Relaxed structures from a DFT study of interstitial O at the 1/2⟨111⟩ 71° mixed dislocation in Nb (Im-3m)

They can include metastable forms and reference structures, such as a clean host or a free molecule. Learned potentials proposed many of the starting structures, and made any amorphous part.

The defect in the perfect supercell (Nb216O), relaxed in PBEsol with the first 24 atoms held:
217
Lattice="21.3781 0 -0.9448 12.0252 20.8283 0 0 0 8.5031" pbc="T T T"
Nb 12.025 11.571 0
Nb 16.034 13.886 0
Nb 20.042 16.2 0
Nb 10.689 9.257 0.945
Nb 26.723 13.886 0.945
Nb 22.714 16.2 0.945
Nb 9.353 11.571 1.89
Nb 21.378 18.514 1.89
Nb 12.025 11.571 2.834
Nb 16.034 13.886 2.834
Nb 20.042 16.2 2.834
Nb 10.689 9.257 3.779
Nb 26.723 13.886 3.779
Nb 22.714 16.2 3.779
Nb 9.353 11.571 4.724
Nb 21.378 18.514 4.724
Nb 12.025 11.571 5.669
Nb 16.034 13.886 5.669
Nb 20.042 16.2 5.669
Nb 10.689 9.257 6.614
Nb 26.723 13.886 6.614
Nb 22.714 16.2 6.614
Nb 9.353 11.571 7.558
Nb 21.378 18.514 7.558
Nb 19.884 2.043 -0.237
Nb 8.016 0 0.003
Nb 3.984 2.306 0.03
Nb 12.022 2.324 -0.001
Nb 8.011 4.62 0.006
Nb 16.029 4.629 -0.007
Nb 12.019 6.942 -0.001
Nb 4.025 6.952 0.035
Nb 20.042 6.965 0.033
Nb 16.026 9.25 0.006
Nb 8.022 9.254 0.006
Nb 24.062 9.282 0.04
Nb 20.031 11.578 0.014
Nb 24.048 13.89 0.008
Nb 12.031 16.19 -0.01
Nb 28.053 16.189 -0.016
Nb 16.041 18.521 -0.005
Nb 24.041 18.514 -0.005
Nb 28.028 20.803 -0.031
Nb 2.675 -0.002 0.938
Nb 10.685 0.005 0.944
Nb 14.692 2.319 0.934
Nb 22.656 2.346 0.947
O 20.709 3.472 0.947
Nb 10.685 4.629 0.945
Nb 18.761 4.597 0.947
Nb 14.69 6.943 0.947
Nb 14.694 11.572 0.947
Nb 10.694 13.879 0.94
Nb 18.701 13.886 0.945
Nb 14.708 16.201 0.94
Nb 10.684 18.477 0.912
Nb 18.709 18.512 0.942
Nb 26.703 18.51 0.925
Nb 30.683 20.748 0.917
Nb 6.675 2.309 0.95
Nb 2.684 4.643 0.976
Nb 6.689 6.938 0.958
Nb 22.76 7.024 0.976
Nb 18.695 9.261 0.96
Nb 6.686 11.572 0.953
Nb 22.708 11.591 0.967
Nb 5.35 0 1.891
Nb 13.351 0.006 1.879
Nb 9.354 2.314 1.892
Nb 17.355 2.301 1.863
Nb 5.348 4.625 1.905
Nb 13.364 4.635 1.888
Nb 9.355 6.938 1.893
Nb 17.365 6.945 1.9
Nb 5.363 9.262 1.912
Nb 13.358 9.259 1.893
Nb 21.382 9.295 1.925
Nb 17.36 11.57 1.896
Nb 25.393 11.582 1.907
Nb 13.366 13.886 1.89
Nb 21.373 13.892 1.895
Nb 9.36 16.181 1.869
Nb 17.374 16.2 1.888
Nb 25.382 16.199 1.882
Nb 13.371 18.511 1.877
Nb 29.382 18.489 1.852
Nb 21.533 4.901 2.131
Nb 8.021 0.001 2.838
Nb 4.011 2.314 2.846
Nb 12.028 2.323 2.832
Nb 20.056 2.338 2.768
Nb 8.017 4.62 2.839
Nb 16.056 4.638 2.809
Nb 12.024 6.942 2.833
Nb 8.025 9.257 2.84
Nb 16.025 9.251 2.841
Nb 20.036 11.582 2.846
Nb 8.02 13.882 2.827
Nb 24.049 13.895 2.842
Nb 12.037 16.194 2.822
Nb 28.053 16.189 2.819
Nb 16.04 18.522 2.831
Nb 24.045 18.518 2.829
Nb 12.023 20.806 2.805
Nb 28.04 20.82 2.803
Nb 4.037 6.969 2.869
Nb 20.034 7.024 2.9
Nb 24.078 9.308 2.876
Nb 10.694 18.492 3.746
Nb 30.716 20.797 3.724
Nb 2.673 0.024 3.752
Nb 10.691 0.006 3.78
Nb 6.677 2.306 3.785
Nb 14.709 2.326 3.761
Nb 10.689 4.628 3.78
Nb 18.713 4.649 3.79
Nb 2.745 4.662 3.841
Nb 6.691 6.945 3.789
Nb 14.695 6.941 3.78
Nb 18.702 9.263 3.802
Nb 6.689 11.575 3.786
Nb 14.696 11.57 3.782
Nb 22.717 11.601 3.803
Nb 10.695 13.882 3.772
Nb 18.702 13.885 3.783
Nb 14.705 16.205 3.772
Nb 18.71 18.515 3.776
Nb 26.71 18.503 3.758
Nb 22.764 7.03 3.862
Nb 5.346 -0.001 4.724
Nb 13.359 0.002 4.713
Nb 1.348 2.33 4.734
Nb 9.354 2.316 4.726
Nb 17.379 2.297 4.676
Nb 5.35 4.63 4.746
Nb 13.366 4.636 4.721
Nb 9.353 6.938 4.726
Nb 17.37 6.939 4.747
Nb 5.367 9.275 4.748
Nb 13.356 9.258 4.728
Nb 17.363 11.568 4.735
Nb 25.396 11.588 4.747
Nb 13.366 13.887 4.723
Nb 21.374 13.893 4.732
Nb 9.352 16.183 4.702
Nb 17.372 16.203 4.721
Nb 25.379 16.196 4.715
Nb 13.368 18.528 4.704
Nb 29.383 18.491 4.69
Nb 33.385 20.826 4.673
Nb 21.394 4.663 4.814
Nb 21.381 9.298 4.772
Nb 20.023 2.281 5.583
Nb 28.05 16.183 5.647
Nb 28.027 20.806 5.628
Nb 8.021 0.001 5.672
Nb 4.001 2.315 5.688
Nb 12.027 2.322 5.664
Nb 8.012 4.621 5.677
Nb 16.038 4.629 5.654
Nb 24.039 4.646 5.721
Nb 12.02 6.942 5.668
Nb 20.059 6.946 5.723
Nb 4.038 6.966 5.714
Nb 8.024 9.257 5.676
Nb 16.026 9.252 5.675
Nb 24.061 9.281 5.705
Nb 20.037 11.575 5.684
Nb 8.019 13.877 5.659
Nb 24.049 13.894 5.679
Nb 12.03 16.196 5.655
Nb 16.041 18.52 5.664
Nb 24.042 18.514 5.663
Nb 30.679 20.741 6.535
Nb 2.67 0.004 6.594
Nb 10.687 0.005 6.613
Nb 6.674 2.308 6.62
Nb 14.69 2.313 6.595
Nb 10.685 4.628 6.614
Nb 18.692 4.614 6.608
Nb 6.681 6.942 6.628
Nb 14.694 6.944 6.616
Nb 18.698 9.244 6.636
Nb 6.688 11.575 6.624
Nb 14.696 11.569 6.617
Nb 22.715 11.589 6.637
Nb 10.693 13.879 6.607
Nb 18.702 13.884 6.615
Nb 14.704 16.204 6.604
Nb 10.685 18.474 6.569
Nb 18.711 18.513 6.611
Nb 26.699 18.497 6.592
Nb 22.728 6.975 6.672
Nb 17.295 2.281 7.501
Nb 9.35 16.171 7.536
Nb 13.365 18.508 7.538
Nb 29.367 18.464 7.52
Nb 5.345 0.003 7.56
Nb 13.349 -0.002 7.551
Nb 1.327 2.295 7.552
Nb 9.35 2.315 7.561
Nb 5.331 4.618 7.581
Nb 13.362 4.637 7.556
Nb 21.362 4.606 7.63
Nb 9.349 6.937 7.559
Nb 17.367 6.92 7.589
Nb 5.357 9.268 7.582
Nb 13.356 9.257 7.562
Nb 21.372 9.28 7.594
Nb 17.362 11.567 7.567
Nb 25.392 11.583 7.575
Nb 13.366 13.886 7.556
Nb 21.372 13.889 7.566
Nb 17.371 16.201 7.557
Nb 25.378 16.196 7.552
Nb 12.031 20.748 8.441
Nb 8.019 13.877 8.497
